DFT results

Task: estimate the DFT-LDA result for monoclinic V<sub>3</sub>HfO<sub>8</sub> [Pm, monoclinic].
Answer: calculated band gap 0.00 eV